First-principles data

Crystal, Symmetry, System, Theory, Remark, Result
"monolayer α-In2Se3-type Ga2S2Se whose planes run S, Ga, Se, Ga, S from the bottom", -, "lowest form kept from a search in a 1×2 cell, on the polar form's lattice, space group Pm", r2SCAN+rVV10, "not checked against measurements; only roughly relaxed, and may have returned to the polar or another known form", total-energy difference E − E(polar) 51.00 meV per 5-atom cell; magnitude of ΔV across it 1.09 V; vertical centre-to-centre distance between the highest and lowest atoms 6.95 Å
SiO2/Si(001) stack (structure 2), -, O atom (bonded to 2 Si at 1.61 Å with an angle of 128°; 2.3 Å from the defect's centre; 0.1 Å into the amorphous SiO2 from the interface) at a regular Si-Si bond with added Cl (charge 0; spin moment 1 μB; 1.0 Å into the Si from the interface) in a stack, HSE06 ΔSCF, "atoms' shifts narrowly missed their lab check; one small model of the interface; the mean of any spin-split line; the named bond stays whole, and another breaks", O 1s BE shift vs. the same atom without the defect 0.22 eV
ordered Hf0.5Zr0.5O2, Pc, "hydrogen interstitial neighboring substitutional tungsten on the hafnium site, net magnetization 2 μB (q = +1), 1 μB (q = 0), metastable geometry for q = +1", HSE06 hybrid DFT, -, "ΔQ (+1/0) 4.00 amu^½ Å; max. atomic displacement, +1/0 1.07 Å"
amorphous indium gallium zinc oxide with an atomic ratio of In:Ga:Zn = 1:2:1, -, "O atom (bonded to 1 In and 3 Zn; 3.64 Å from the defect) at interstitial H (charge -1; as H on metal; nearest metals Zn at 1.7 Å, Ga at 1.9 Å, Zn at 2.4 Å, Ga at 2.5 Å and In at 3.4 Å)", LAK on r2SCAN geometries, such values missed their lab check; a learned potential made the glass; usually not the lowest form at this charge, ¹⁷O NMR quadrupolar coupling parameter C_Q -2.28 MHz
Ta2C (tantalum hemicarbide), P-3m1, "O bound to the C vacancy, nearest neighbors of O: 6 Ta", r2SCAN meta-GGA, -, closest O-Ta contact 2.24 Å; distance from O to the nearest ideal C lattice site (vacant) 0.00 Å
sapphire (alumina), -, "carbon interstitial, -2 charge state, 1 × 10²⁰ defects per cm³, at 300 K within the relaxation time approximation, excluding scattering by free carriers", r2SCAN + T-matrix and Boltzmann transport, this method missed its lab check on dopants that give free carriers; the defect's scattering is probably a little low, 50% accumulation frequency of the lattice thermal conductivity 4.1 THz; MFP below which phonons contribute 50% of the lattice thermal conductivity 41 nm
bare hexagonal La2O3(0001), -, "Si atom (bonded to 3 C and Cl) of intact adsorbed SiMe3Cl, coverage 0.83 per nm²", HSE06 ΔSCF on r2SCAN+rVV10 geometries, "not checked against measurements; at best metastable, as a reacted form is lower; a little less sure, as it converged slowly", shift of the silicon 2p3/2 binding energy from that of silicon bonded to 3 C and one Cl in trimethylsilyl chloride vapour -0.45 eV
dissociation of adsorbed Al(CH3)Cl2 into adsorbed AlCl2 and CH3 on the Al-terminated Ni2Al3(10-11) surface, -, -, rev-vdW-DF2, this method missed its lab check, activation energy from the adsorbed reactant 0.65 eV; transition-state energy relative to the gas-phase reactant -1.71 eV
amorphous indium gallium zinc oxide with an atomic ratio of In:Ga:Zn = 1:1:2, -, "O atom (bonded to 1 In, 1 Ga and 2 Zn; 2.74 Å from the defect) at an O vacancy holding one H (charge -1; as H on metal; the missing O was bonded to 2 In and 2 Zn; nearest metals Zn at 1.7 Å, Zn at 2.0 Å, In at 2.1 Å, In at 2.1 Å and In at 3.1 Å)", HSE06 on r2SCAN geometries, "such values missed their lab check; a learned potential made the glass; it may ionize in a larger cell; metals trap two of the electrons, and in HSE06 such forms are almost never as stable as charge +1", ¹⁷O NMR quadrupolar coupling parameter C_Q -3.70 MHz
(001)-oriented polar orthorhombic Hf0.5Zr0.5O2 (space group Pca2_1) between short-circuited titanium-terminated TiN(111) electrodes, -, "8 cation planes thick, ordered alloy, rock-salt TiN strained to fit the film, abrupt single-domain model, polarization counted from cubic fluorite, with Nb in place of the metal of the electrode's first plane at its top interface, at the top electrode", LDA on r2SCAN+rVV10 geometries, the same calculation in r2SCAN+rVV10 missed its lab check; includes any change in the interface's bonding, change in electron Schottky barrier height on polarization reversal (P away from minus toward the electrode) -0.74 eV
interstitial B at the coincidence interface of Si-terminated CoSi2(111) with Ta-terminated WC-type TaN(0001), -, "one solute atom per 0.86 nm², matched at 7:12 surface cells, rotated by 10.9°, TaN strained by -2.2% and -2.2%", r2SCAN meta-GGA, "not checked against measurements; an idealized interface, with no sites tried inside the TaN; it's nearly two separate defects in one place", "segregation energy from its most stable form, which pushes one Co off its site into an interstice, in bulk CoSi2 (negative if bound) (most stable site) -1.02 eV"
one Sc atom on a free-standing pristine PtS2 monolayer with the octahedral 1T structure, -, -, RPBE on r2SCAN+rVV10 geometries, "the same calculation in r2SCAN+rVV10 missed its lab check; at its deepest site the atom has taken the place of one Pt, which it pushed off", "−ΔE_ads at the most stable site, relative to the free atom 5.35 eV"
precursor complex for the gas-phase SiH2Cl2 + GeH2 → GeH3SiHCl2 insertion, -, S = 0, ωB97X-D3(BJ), -, entropy change from the isolated reactants at 298 K and 1 bar -135.3 J/(mol K); additional inter-reactant Cl–Ge bond distance 2.63 Å; Mayer bond order (MBO) of the additional Cl–Ge bond linking the reactants 0.30; Hirshfeld charge of the first reactant fragment 0.12 e
reaction Ir(MeCp)(chd)* → Ir(chd)* + (MeCp)* on Ir(111) precovered with 7.4 O per nm², -, "1.61 nm² cell, chd: 1,3-cyclohexadiene", harmonic transition-state theory on rev-vdW-DF2, "this method missed its lab check on clean surfaces' barriers; the path may rise further; any barrier to entering the layer is left out; only an estimate, as no saddle converged; may be too fast, as any rise to the separated fragments isn't counted", "log10 of the probability of reaction per impinging gas molecule at 300 °C, provided the layer does not block it -4.2"
amorphous Ga-Zn oxide (Ga:Zn = 2:1), -, "O atom (neighbours Ga at 1.84 Å (which has 5 O), Ga at 1.85 Å (4 O), Ga at 1.86 Å (4 O)), defect-free, quenched sample 3, 1 eV broadening, energy scale calibrated to ZnO's measured peak", LAK with a full core hole on r2SCAN geometries, not checked against measurements; a learned potential made the glass, O K-edge σ_abs at peak 1 of 3 1.37 Mb; σ_abs at O K-edge peak 2 of 3 1.09 Mb; oxygen K-edge X-ray absorption cross section at peak 3 of 3 0.33 Mb
amorphous oxide of In and Zn in the atomic ratio 1:1, -, "Zn atom (bonded to 4 O; 3.02 Å from the defect) at an O vacancy holding one H (charge -1; as H on metal; the missing O was bonded to 1 In and 2 Zn; nearest metals Zn at 1.7 Å, Zn at 1.9 Å, In at 2.1 Å, Zn at 3.3 Å and Zn at 3.5 Å)", HSE06 on r2SCAN geometries, "such values missed their lab check; a learned potential made the glass; it may ionize in a larger cell; metals trap two of the electrons, and in HSE06 such forms are almost never as stable as charge +1", nuclear quadrupole coupling constant C_Q of ⁶⁷Zn 26.4 MHz
diamond cubic silicon, -, "substitutional oxygen atom, total spin moment of 1 μB in the +1 charge state and 0 μB in the 0 charge state", HISS, it has rearranged away from the named sites; a lower electronic state was found; such values missed their lab check, "vertical luminescence energy for conduction-band electron capture, initial defect charge +1 0.70 eV; optical ionization energy (vertical) for hole detrapping from charge +1 0.72 eV"
Cr/1H-MoSe2 free-standing monolayer with a four-Se vacancy cluster made of two adjacent empty columns (one Cr atom), -, -, rev-vdW-DF2 on r2SCAN+rVV10 geometries, the same calculation in r2SCAN+rVV10 missed its lab check, "energy difference between the penetration transition state and an adatom on the pristine sheet, positive if the transition state is higher -2.19 eV"
amorphous Ga-Zn oxide (Ga:Zn = 1:5), -, "O atom (bonded to 4 Zn; 2.29 Å from the defect) at an O vacancy holding one H (charge +1; as H on metal; the missing O was bonded to 1 Ga and 3 Zn; nearest metals Ga at 1.7 Å, Zn at 2.0 Å, Zn at 2.3 Å, Zn at 2.4 Å and Zn at 3.4 Å)", LAK on r2SCAN geometries, such values missed their lab check; a learned potential made the glass, ¹⁷O NMR quadrupolar coupling parameter C_Q 2.37 MHz
S at the Ru(0001)/Si-terminated 3C-SiC(111) coincidence interface, -, "areal solute density 1/0.76 nm⁻², commensurate 4:3 surface cells, θ = 30°, ε(SiC) = 1.4%, 1.4%", r2SCAN meta-GGA, "not checked against measurements; an idealized interface, with no sites tried inside the SiC; includes a transfer of charge that parted faces wouldn't have", "surface segregation energy, substitutional solute in bulk Ru to the SiC fracture surface, negative if bound -4.28 eV"
wurtzite GaN with 16.7% Be and 16.7% Ge on the cation sublattice, -, "relaxed lattice parameters and positions (zero stress), one Ga32Be8Ge8N48 SQS, no configurational averaging", HSE06 hybrid DFT, not checked against measurements, open-circuit longitudinal sound velocity along the c axis 8.37 km/s
antimonselite (antimony selenide), -, "substitutional calcium on the antimony site, substitutional on Wyckoff site 4c, surrounded by 6 selenium atoms at a mean 2.95 Å, atoms taken from and returned to the pure elements", rev-vdW-DF2 with HSE06 band edges, not checked against measurements, defect formation energy at mid-gap -3.29 eV; preferred defect charge q with the electron chemical potential at mid-gap -1 e
wurtzite gallium nitride, -, "rhodium interstitial, charge +2, spin 1/2, about Cs symmetry, nucleus: Ga with 4 N at 1.92 to 1.96 Å, 3.88 Å from the atom with the most spin", HSE06 hybrid DFT, -, ⁶⁹Ga quadrupole coupling constant 12.2 MHz; electric field gradient asymmetry parameter 0.48; N↑ − N↓ in the atom's Voronoi cell 0.009 electrons; l = 0 projected spin population in the atom's PAW sphere 0.002 electrons; net p-electron spin within the atom's projector augmented-wave sphere 0.005 electrons; d-orbital spin population in the atom's PAW sphere 0.002 electrons
the aqueous cleavage of the Si-O bond of Si(OH)3-OSiH3 (a cluster model of SiO2) by HF2⁻, -, "6 further explicit waters, etchant at 1 mol/L, associative path", ωB97M-V/SMD//B3LYP-D4, this method missed its lab check, "free energy of the pre-reaction complex with respect to the isolated reactants at 25 °C 10.8 kJ mol⁻¹; Gibbs energy of activation Δ‡G for TS1 measured from the isolated reactants (formation of the Si-F bond, 25 °C) 56.1 kJ mol⁻¹; Gibbs free energy change for forming the intermediate adduct from the separated reactants at 25 °C 34.3 kJ mol⁻¹; ΔG(TS2, Si–O cleavage + H transfer) vs. separated reactants at 25 °C 50.0 kJ mol⁻¹; relative free energy of the product complex (PC) at 25 °C, with the sum of the isolated reactants set to zero 15.8 kJ mol⁻¹"
α-phase Ga2O3 (space group R-3c) with 3.12% of the Ga atoms replaced by Nb (1.3×10²¹ cm⁻³), -, "regularly spaced neutral dopants, constrained to the pristine r2SCAN cell, no SO coupling", TASK on r2SCAN geometries, not checked against measurements, "conduction-band velocity normalised to the undoped value, after correction for supercell folding, at the energy to which one electron per dopant would fill the band 0.99; retained spectral weight (unfolded conduction band, at the level for 1 electron/dopant) 96 %; Nb character of the conduction band at the Fermi level corresponding to one electron per dopant 0.8 %; wavefunction weight of the undoped conduction band on the replaced atom, at the nominal Fermi level for one electron per impurity atom 1.7 %"
elementary step CH3CH2CH* → CH3CH2C* + H* at the Si/Ti-terminated (0001) surface of Ti5Si3, -, -, harmonic transition-state theory on RPBE//rev-vdW-DF2, the program warned about an electronic state, "log10(kf/s⁻¹) at 200 °C 8.4; log10(kf/s⁻¹) at 300 °C 9.1; log10(kf/s⁻¹) at 400 °C 9.7; log10 of the reverse rate constant in s⁻¹ at 300 °C, per site at unit coverages -0.2"
ordered In0.25Al0.75P, P-43m, "substitutional rhodium on the indium site, ordered alloy", DD-RSH-CAM, -, "zero-phonon line energy E_ZPL for capture of an electron by the defect with charge 0 1.42 eV; lattice reorganization energy λ (e⁻ capture, initial q = 0) 0.30 eV; mean phonon energy ħω for electron capture at q = 0 36 meV; HR factor S, lower limit (e⁻ capture, charge state 0) 8.1; classical NMP barrier (e⁻ capture, initial charge state 0) 1.06 eV; vertical emission energy for radiative electron capture by the 0 state 1.12 eV"
AlN2Ti, I41/amd, "P bound to the Ti vacancy, P-N coordination number 3, one Al leaves its site to form the antisite Al_Ti", r2SCAN meta-GGA, "not checked against measurements; the small cell strains the interstitial, raising its energy; the lone vacancy reconstructs, with one Al atom moved from its own site to a site of Ti", interstitial P–vacancy binding energy without zero-point correction (positive = attractive) 3.47 eV; interstitial P–vacancy binding energy including zero-point energy (positive = attractive) 3.49 eV
GeTe (germanium telluride), R3m, "polar rhombohedral phase, uniaxial tensile stress along [10-1-1], lateral stresses relaxed", r2SCAN meta-GGA, -, interatomic distance of the most elongated Ge-Te neighbor pair at 0% strain in tension 3.297 Å; interatomic distance of the most elongated Ge-Te neighbor pair at 1% strain in tension 3.340 Å; interatomic distance of the most elongated Ge-Te neighbor pair at 2.5% strain in tension 3.404 Å; interatomic distance of the most elongated Ge-Te neighbor pair at 5% strain in tension 3.511 Å; interatomic distance of the most elongated Ge-Te neighbor pair at 5.6% strain in tension 3.534 Å; interatomic distance of the most elongated Ge-Te neighbor pair at 6.2% strain in tension 3.559 Å
amorphous indium gallium zinc oxide with an atomic ratio of In:Ga:Zn = 5:1:6, -, "Zn atom (neighbours O at 1.92, 2.02 and 2.04 Å; H at 1.63 Å; nearest metal Zn at 2.91 Å; 1.63 Å from the defect) at interstitial H (charge -1; as H on metal; nearest metals Zn at 1.6 Å, Zn at 1.9 Å, In at 2.0 Å, Zn at 2.2 Å and In at 3.4 Å)", LAK ΔSCF on r2SCAN geometries, "not checked against measurements; a learned potential made the glass; usually not the lowest form at this charge; without the cell's charged background, about 0.2 eV higher per unit of positive charge", "Zn 2p chemical shift in binding energy, referenced to the average of all Zn sites in the defect-free film 0.50 eV"
rutile SnO2, P42/mnm, "Pd on Sn's site, charge +1, spin 1/2, about C2v symmetry, nucleus: Sn with 6 O at 2.06 to 2.09 Å, 4.87 Å from the atom with the most spin, mean of 4 alike", HSE06 hybrid DFT, the isotropic part lacks core polarization, smallest-magnitude principal value of the ¹¹⁹Sn hyperfine tensor 10.6 MHz; ¹¹⁹Sn hyperfine A-tensor eigenvalue with the second-largest absolute value 12.0 MHz; largest-magnitude principal value of the ¹¹⁹Sn hyperfine tensor 12.0 MHz
missing Si atom close to the Al2O3/Si(001) heterointerface, -, "8.6 Å inside the Si from Si/Al2O3 interface 1 (top (001) face of Si), site with 4 bonds to Si", HSE06 hybrid DFT, one site in one model; a nearby site is lower; a lower state of another sort isn't counted; this method missed its lab check, energy level above the valence band of silicon for a vertical change of charge state from +1 to 0 0.34 eV; Franck-Condon relaxation energy in charge state 0 after the vertical transition from +1 0.15 eV; ΔQ (+1/0) 5.9 amu^½ Å